## In-Ga-O in the amorphous phase (In:Ga at. ratio 3:1), O atom (bonded to 4 In; 2.67 Å from the defect) at an O vacancy holding one H (charge +1; as H on metal; the missing O was bonded to 4 In; nearest metals In at 2.0 Å, In at 2.4 Å, In at 2.5 Å, In at 2.6 Å and In at 3.2 Å)
LAK on r2SCAN geometries results
remark: such values missed their lab check; a learned potential made the glass
¹⁷O quadrupolar coupling constant C_Q: -2.68 MHz

## amorphous In-Ga-Zn oxide (In:Ga:Zn = 1:3:2), O atom (bonded to 1 In and 2 Ga; 2.63 Å from the defect) at an O vacancy (charge 0; the missing O was bonded to 1 In and 2 Ga; nearest metals Ga at 1.5 Å, Ga at 1.6 Å, In at 2.7 Å, Zn at 3.3 Å and In at 3.5 Å)
LAK on r2SCAN geometries results
remark: such values missed their lab check; a learned potential made the glass
¹⁷O quadrupolar coupling constant C_Q: 4.71 MHz

## In-Ga-O in the amorphous phase (In:Ga at. ratio 1:1), O atom (bonded to 1 In and 2 Ga at 1.82 to 2.26 Å), quenched, defect-free, sample ID 3
r2SCAN with semicore states results
remark: such values missed their lab check; a learned potential made the glass
¹⁷O quadrupolar coupling constant C_Q: 6.43 MHz

## amorphous InGaZnO4 with a low mass density of 5.24 g cm⁻³, O atom (bonded to 1 In, 1 Ga and 1 Zn; 2.87 Å from the defect) at an O vacancy (charge +2; the missing O was bonded to 2 In, 1 Ga and 1 Zn; nearest metals Zn at 1.9 Å, Ga at 2.0 Å, In at 2.3 Å, In at 3.1 Å and In at 3.6 Å)
HSE06 on r2SCAN geometries results
remark: such values missed their lab check; a learned potential made the glass; includes a lasting rearrangement of the glass
¹⁷O quadrupolar coupling constant C_Q: 4.84 MHz